Computed values

Calculations on an ordered monolayer of the thiol C6H6S (R-SH → RS* + ½ H2, R = phenyl) on pristine Ir(111) (packing density 4.49 molecules/nm², 2 per supercell) with rev-vdW-DF2 (remark: this kind of calculation missed its lab check; such tilts were far too large) yield a mean tilt of the tails from the surface normal of 27 degrees.
With rev-vdW-DF2, we obtain for an ordered monolayer of the carboxylic acid C7H6O2 (R-COOH → RCOO* + H*, R = phenyl, H* on a surface anion) on bare tetragonal SrTiO3(001), SrO-ended (4.95 molecules per nm², 3 per cell) (remark: this kind of calculation missed its lab check; such tilts were far too large) a mean tilt of the tails from the surface normal of 15 degrees.
Calculations on an ordered monolayer of the thiol C12H26S (R-SH → RS* + H*, R = dodecyl, H* on a surface anion) on adsorbate-free β-phase Ga2O3(010) (packing density 4.37 molecules/nm², 3 per supercell) with rev-vdW-DF2 (remark: this kind of calculation missed its lab check; such tilts were far too large; includes a rearrangement of the surface) yield a mean tilt of the tails from the surface normal of 38.7 degrees.
Calculations on an ordered monolayer of the alcohol C8H18O (R-OH → RO* + H*, R = octyl, H* on a surface anion) on bare MgO(100) (3.25 molecules per nm², 2 per cell) with rev-vdW-DF2 (remark: this kind of calculation missed its lab check; such tilts were far too large; protons moved, so the layer isn't quite the equation's product) yield a mean tilt of the tails from the surface normal of 55 degrees.
Calculations on an ordered monolayer of the carboxylic acid C13H10O2 (R-COOH → RCOO* + ½ H2, R = biphenyl-4-yl) on pristine Co(0001) (packing density 4.76 molecules/nm², 2 per supercell) with rev-vdW-DF2 (remark: this kind of calculation missed its lab check; such tilts were far too large) yield a mean tilt of the tails from the surface normal of 2 degrees.
Calculations on an ordered monolayer of the amine C10H6F17N (R-NH2 → RNH2*, R = 1H,1H,2H,2H-perfluorodecyl) on bare monoclinic ZrO2(-111) (3.38 molecules per nm², 3 per cell) with rev-vdW-DF2 (remark: this kind of calculation missed its lab check; such tilts were far too large) yield a mean tilt of the tails from the surface normal of 34.7 degrees.
With rev-vdW-DF2, we obtain for an ordered monolayer of the thiol C6H5F9S (R-SH → RS* + H*, R = 1H,1H,2H,2H-perfluorohexyl, H* on a surface anion) on adsorbate-free rutile-type TiO2(110) (packing density 3.49 molecules/nm², 2 per supercell) (remark: this kind of calculation missed its lab check; sensitive to the slab's thickness; such tilts were far too large; protons moved, so the layer isn't quite the equation's product) a mean tilt of the tails from the surface normal of 17.5 degrees.
With rev-vdW-DF2, we obtain for an ordered monolayer of the thiol C12H26S (R-SH → RS* + ½ H2, R = dodecyl) on bare Nb(110) (5.21 molecules per nm², 2 per cell) (remark: this kind of calculation missed its lab check; such tilts were far too large) a mean tilt of the tails from the surface normal of 25 degrees.
Calculations on an ordered monolayer of the thiol C12H26S (R-SH → RS* + H*, R = dodecyl, H* on a surface anion) on unmodified RuO2 (110) surface (packing density 3.4 molecules/nm², 2 per supercell) with rev-vdW-DF2 (remark: this kind of calculation missed its lab check; r2SCAN+rVV10's magnetism here may be an artefact; such tilts were far too large; without spin, though the layer may be magnetic) yield a mean tilt of the tails from the surface normal of 52.5 degrees.